HfZr2O6 [Pbca] by HSE06 -> calculated E_gap 5.26 eV
HfZrCo2Al8Sb4 [I4/mmm] by r²SCAN -> total magnetic moment per atom 0.00 Bohr magnetons per atom
CuGaW2O8 [C2/c] by derived from a search for surface states (r²SCAN) -> bulk bandgap retention at the surface with a semilocal functional 100 %
CsRuIr3As4 [Pma2] by r²SCAN -> bulk modulus 35 GPa